Within r²SCAN+rVV10, the reaction Si2H6(g) → Si2H5* + H* (dissociative adsorption) at two neighbouring rebonded atoms at a step's foot (bare Si and bare Si) on otherwise H-covered Si(001)-2×1 with rebonded SB steps (4.73 nm² cell) is found to have a Si–Si distance for the bond formed in the reaction, in the product of 2.34 angstrom and a formed H-Si bond length in the final state (FS) of 1.49 angstrom.